When TlThSe (P4/nmm) is calculated with r2SCAN, the ρ is 10.51 g cm⁻³, the ΔE vs. competing phases is 58 meV atom⁻¹, the cohesive energy E$_{c}$ is 4.65 eV/atom and the total density of states (TDOS) at E$_{F}$ is 0.46 per eV per atom.

We ran r²SCAN+rVV10 on MgGeI$_{4}$ (P2$_{1}$/m) and found that its ρ is 4.79 g cm⁻³, its ΔE vs. competing phases is 1 meV atom⁻¹ and its cohesive energy E$_{c}$ is 2.71 eV/atom.

When VGa3 (I4/mmm) is calculated with PBEsol, the Allen–Dynes logarithmic average frequency is 22.4 meV and the λ⟨ω²⟩ is 43 meV².

We ran r²SCAN+rVV10 on CaNbO2N (Cc) and found that its ρ is 4.72 g cm⁻³ and its ΔE vs. competing phases is 6 meV atom⁻¹.

When Rb2PtCl4 (P4/mmm) is calculated with r²SCAN+rVV10, the ρ is 3.87 g cm⁻³, the ΔE vs. competing phases is 28 meV atom⁻¹ and the cohesive energy E$_{c}$ is 3.49 eV/atom.

We ran r2SCAN on CsGaO$_{2}$ (P$\bar{6}$2c) and found that its high-frequency dielectric constant is 2.73, its lowest zone-centre optical mode frequency is 32 1/cm and its top of the phonon spectrum at Γ with the LO–TO correction applied is 845 1/cm.

When Bi(BF$_{4}$)F$_{2}$ (P1) is calculated with r2SCAN, the ρ is 5.26 g cm⁻³, the ΔE vs. competing phases is 12 meV atom⁻¹ and the cohesive energy E$_{c}$ is 4.53 eV/atom.

When CsHgTaTe4 (I-4) is calculated with r2SCAN, the net spin moment is 0.00 μB/atom.